| formula | symmetry | method | lattice constant a [Å] | lattice constant c [Å] | density [g/cm³] | mean distance to the nearest neighbour [Å] | shortest distance between two atoms [Å] |
|---|---|---|---|---|---|---|---|
| Ni8P | I4/mmm, No. 139 | GGA-PBEsol | 7.286 | 3.482 | 8.994 | 2.400 | 2.389 |